{"compound": "Se vacancy with added 2 H near the interface of amorphous Al2O3 on monolayer WSe2", "system": "defect depth 1.6 Å from interface 1, host monolayer WSe₂", "method": "HSE06+D3(BJ)", "remark": "one site in one model; includes a wider rearrangement of the stack; not checked against measurements", "binding energy (positive if bound) relative to 2 separate atoms of interstitial H 0.4 Å into the amorphous Al2O3 (Fermi level at the VBM of monolayer WSe2) [eV]": -0.43, "binding energy (positive if bound) relative to 2 separate atoms of interstitial H 0.4 Å into the amorphous Al2O3 (Fermi level at mid-gap of monolayer WSe2) [eV]": 0.07, "binding energy (positive if bound) relative to 2 separate atoms of interstitial H 0.4 Å into the amorphous Al2O3 (Fermi level at the CBM of monolayer WSe2) [eV]": 1.08}